Computed values

compound, case, theory, remark, result
bare Ir(111), "W atom (in C4O4W; bonded to 4 C, and to 3 Ir of the surface) of the adsorbed product of the step W(CO)5* → W(CO)4* + CO* (earlier: W(CO)6 dissociates at its bond to CO), coverage 0.98 per nm²", r2SCAN ΔSCF on r2SCAN+rVV10 geometries, "its lab check passed, but had no case like this; its calibration, in a metal, may not carry over; the product may have lower forms; less sure for a transition metal in a compound", "E_B(W 4f7/2) (E_F = 0, calibrated to one experimental line) 30.96 eV"
α-cristobalite SiO2(101) with 4.9 Q³ silanols/nm², "W atom (in C10H24N3W; bonded to 3 N, and to O of the surface) of the adsorbed product of the step O-H* + W(NtBu)2(NMe2)2 → O-W(NtBu)2(NMe2)* + HNMe2, adsorbed at an areal density of 0.61/nm²", PBEsol ΔSCF on r2SCAN+rVV10 geometries, "its lab check passed, but had no case like this; its calibration, in a metal, may not carry over; the product may have lower forms; less sure for a transition metal in a compound", "W 4f7/2 core-level binding energy (CLBE, from the surface's pre-adsorption vacuum level, aligned to one measured peak) 38.72 eV"